Computed values

PBE gives the (11-20) face of ScAlO3 (R3c, no. 161) (5.0 Å film) (remark: doubtful: it includes the strain energy of another functional's geometry) an E_surf of 1.35 J/m2.